clean m-HfO₂(001), F atom (bonded to Hf of the surface) of reacted F2 (split into 2 × F (on Hf)), coverage 0.95 per nm²; r2SCAN ΔSCF on r2SCAN+rVV10 geometries (remark: not checked against measurements; the surface is metastable, as it has a lower form; other products may be lower); core-level F 1s binding-energy shift (relative to F bonded to F in gaseous F2) -6.82 eV; initial-state part of the F 1s shift (relative to F bonded to F in gaseous F2) -3.90 eV; final-state (screening) part of the F 1s shift (relative to F bonded to F in gaseous F2) -2.92 eV